First-principles data

At the r2SCAN+rVV10 level, orthorhombic GeO (space group Pmn2₁) (300 K) shows a lattice thermal conductivity within one 100 nm grain (a) of 16 W/(m K), a lattice thermal conductivity within one 100 nm grain (b) of 1.8 W/(m K) and a lattice thermal conductivity within one 100 nm grain (c) of 6.1 W/(m K). At the r2SCAN level, wurtzite-stannite Ag₂ZnSiS₄ shows a mean longitudinal polar phonon of 36 meV.